- non-crystalline Al₂O₃ carrying 7.2 OH per nm² of surface, surface O atom (bonded to 2 Al; accepting an H bond from N; 1.9 Å below the adsorbate-free surface's top heavy atom) beside reacted Ta(NMe2)5 (turned into C10H31N5Ta (with H from the slab, on O)), adsorbate coverage of 0.45 per nm²: r2SCAN+rVV10 (remark: one small patch, and a learned potential made the glass; the surface is metastable, as it has a lower form; other products may be lower) d_min(O–Al) 1.73 Å, distance from O to its farthest bonded Al neighbor 1.75 Å, H-bond distance as acceptor, measured to the H on the donor N 1.89 Å